crystal, space group, method, remark, result
Mo3Co2Si3, P63/mcm, r2SCAN meta-GGA, -, D_calc 7.98 g/cm³; decomposition energy (negative if stable) 66 meV per atom; atomisation energy per atom 5.40 eV/atom; Fermi-level density of states 0.60 per eV per atom
Ta2RuPtAlSb, "R3m, No. 160", r2SCAN meta-GGA, -, E_form -0.57 eV/atom
CsCo8Ni12N4, P4/mmm, r2SCAN meta-GGA, the magnetic order is undecided, maximum on-site magnetic moment 1.65 μB; saturation magnetisation μ_0M_s 0.80 T; abs(P(E_F)) 84 %; min(E_non-FM) − E_FM 0.0 meV per magnetic atom
LiBiO2(OH)2, P21/c, r2SCAN+D4, -, bulk modulus K 68 GPa